When scheelite-type VYO4 is calculated with TASK (remark: doubtful), the electron effective mass is 3.53 m_0. When Nb2Sn2O7 [C2/m] is calculated with PBEsol (remark: doubtful), the electron effective mass is 0.87 m_0.